Calculated properties

- CuAu-ordered GaInSb₂, substitutional Cd impurity at the Ga site (Cd_Ga), 1/8 substitution: GGA-PBEsol lattice parameter a 4.473 angstrom, lattice parameter c 6.352 angstrom, mean distance between the dopant and its 4 nearest neighbours 2.775 angstrom, lattice volume change on a per-atom basis 0.741 %